Simulation summary

Within rMS-RPBEl, a lead-on-germanium substitution (Pb_Ge) in stannite copper cadmium germanium selenide (1 of 8 replaced) (remark: doubtful: it includes the strain energy of another functional's geometry) is found to have a substitution energy E_sub of 0.49 eV.

Within optB88-vdW, the (110) surface of PtAuAgZn in P4mm (6.1 Å film) (remark: doubtful: it includes the strain energy of another functional's geometry) is found to have a γ_surf of 1.48 J/m^2.

Within MACE-MPA-0 (machine-learned potential), a bismuth-on-tin substitution (Bi_Sn) (site 1 of 2) in rhombohedral MgGeSn₂O₆ in R3 (1 of 8 replaced) is found to have a substitution energy E_sub of 0.27 eV.

Within HSE06+D3(BJ), a neutral selenium interstitial (Seᵢ) in triclinic Bi₃Sb₃Se₂Te₇ in P1 (30-atom host supercell) is found to have a theoretical maximum gap around the Fermi energy of 0.800 eV and a theoretical E_LUMO − E_HOMO of 0.800 eV.

Within GGA-PBEsol, an iridium-on-tin substitution (Ir_Sn) in LN-type zinc metastannate (1 of 8 replaced) is found to have a total spin moment ms of the cell of 1 μ_B and a max. atomic spin moment ms of 0.517 μ_B.

Within HSE12+SOC, a slab model of the (100) surface of Na₂Tl₃Br₅ (approximately 13 Å thick, indexed in the ordered unit cell, with In on the outermost Tl sites) is found to have an E_vac − E_CBM of 3.04 eV.

Within optB86b-vdW, an aluminum-on-silicon substitution (Al_Si) in tetragonal CaRh₂Si₂ in I4/mmm (1 of 10 replaced) (remark: doubtful: it includes the strain energy of another functional's geometry) is found to have a substitution energy E_sub of 0.49 eV.

A titanium-on-tantalum substitution (Ti_Ta) in orthorhombic TaFeSi in Pnma (1 of 8 replaced) was studied in r²SCAN, where its substitution energy E_sub equals -0.30 eV.